Q: What does SevenNet-l3i5 (machine-learned potential) give for Ba2LuO6Ru (space group P4/mmm, No. 123)?
A: The E_f is -2.33 eV per atom.

Q: What does optB88-vdW give for LaIrPb2 (space group Cmcm) (remark: doubtful: it includes the strain energy of another functional's geometry)?
A: The E_f is -0.21 eV per atom.

Q: What does N12 give for AlGaHgSe3Te (space group P1, No. 1)?
A: The E_f is -0.47 eV per atom.

Q: What does r2SCAN meta-GGA give for CoLi5O2Se (space group P4/mmm, No. 123)?
A: The E_f is -1.55 eV per atom.

Task: estimate the vdW-DF-cx result for Zr4Co4AlGa (space group C2/m) (remark: doubtful: it includes the strain energy of another functional's geometry).
Answer: E_f -0.50 eV per atom

Task: estimate the TM result for Na3MnO4 (space group I-42m) (remark: doubtful: it includes the strain energy of another functional's geometry).
Answer: E_f -1.69 eV per atom

Task: estimate the r2SCAN meta-GGA result for NaFeF6 (space group R-3).
Answer: E_f -2.25 eV per atom

Task: estimate the r2SCAN meta-GGA result for Ag4In2SbSn (space group Pm, No. 6).
Answer: E_f 0.06 eV per atom

Task: estimate the r2SCAN+D3(BJ) result for C2HgN2Se2 (space group C2/m).
Answer: E_f 0.34 eV per atom

Task: estimate the SevenNet-0 (machine-learned potential) result for Hf4Si2CO (space group P-3m1) (remark: doubtful: it relaxed to a cell whose proportions differ from the given one's by over 8%).
Answer: E_f -1.14 eV per atom

Task: estimate the SCAN result for GaN6Sc2Y3 (space group Pmm2, No. 25) (remark: doubtful: it includes the strain energy of another functional's geometry).
Answer: E_f -1.68 eV per atom

Task: estimate the vdW-DF2 result for Al2OSc6 (space group Fm-3m, No. 225).
Answer: E_f -0.96 eV per atom

Q: What does r2SCAN+D3(BJ)-ATM give for Al2OS5Si2 (space group Cm, No. 8)?
A: The E_f is -1.23 eV per atom.

Task: estimate the HSE06 hybrid DFT result for Cu2HgSeSiTe3 (space group P1, No. 1) (remark: doubtful: it includes the strain energy of another functional's geometry).
Answer: E_f -0.18 eV per atom

Q: What does DFT (PBEsol) give for Al2Ga6P5Sb3 (space group R3m, No. 160)?
A: The E_f is -0.22 eV per atom.

Q: What does PET-OMat-S (machine-learned potential) give for Cr4Ga (space group I4/m, No. 87)?
A: The E_f is 0.01 eV per atom.

Q: What does DFT-LDA give for Al2OSi (space group I-42d, No. 122) (remark: doubtful: it includes the strain energy of another functional's geometry)?
A: The E_f is -1.03 eV per atom.

Task: estimate the MACE-MPA-0 (machine-learned potential) result for Al2Co2Y (space group I4/mmm, No. 139).
Answer: E_f -0.45 eV per atom

Q: What does DFT (PBEsol) give for MnCu2SO6 (space group R3) (remark: doubtful)?
A: The E_f is -0.77 eV per atom.

Q: What does optB88-vdW give for Mo2VSe6 (space group C2/m) (remark: doubtful: it includes the strain energy of another functional's geometry)?
A: The E_f is -0.61 eV per atom.

Task: estimate the WC result for CoPSe (space group P213).
Answer: E_f -0.55 eV per atom

Q: What does DFT-LDA give for Al3Cu3Ir2 (space group P3m1, No. 156)?
A: The E_f is -0.34 eV per atom.

Task: estimate the DFT (PBEsol) result for Ta2WAl (space group P4/mmm).
Answer: E_f -0.11 eV per atom

Task: estimate the rev-vdW-DF2 result for Se10SnZr4 (space group C2/m, No. 12).
Answer: E_f -1.14 eV per atom

Q: What does r2SCAN meta-GGA give for Al3In5PSb7 (space group Pmm2, No. 25)?
A: The E_f is -0.24 eV per atom.

Q: What does revTPSS give for C3Ge3PbTa5 (space group P3m1, No. 156) (remark: doubtful: it includes the strain energy of another functional's geometry)?
A: The E_f is 0.21 eV per atom.

Measurements on ZnSiP2 (I-42d) find a formation enthalpy of -123.9 kJ/mol.
Task: estimate the r2SCAN meta-GGA result for ZnSiP2 (zinc silicon phosphide) (space group Pna2_1, No. 33).
Answer: E_f -0.39 eV per atom

Q: What does r2SCAN meta-GGA give for Ba3Cd2P4 (space group C2/m, No. 12)?
A: The E_f is -0.83 eV per atom.

Q: What does MACE-MPA-0 (machine-learned potential) give for GeMn4SiV2 (space group I4mm, No. 107)?
A: The E_f is -0.36 eV per atom.

Q: What does DFT (PBEsol) give for Bi2SbZr (space group Cmc2_1, No. 36)?
A: The E_f is -0.31 eV per atom.

Q: What does r2SCAN meta-GGA give for Ni4O8Sr (space group R-3m, No. 166)?
A: The E_f is -1.40 eV per atom.

Q: What does DFT-LDA give for Ag2CuFeO8P2 (space group P-4, No. 81) (remark: doubtful: it includes the strain energy of another functional's geometry)?
A: The E_f is -1.54 eV per atom.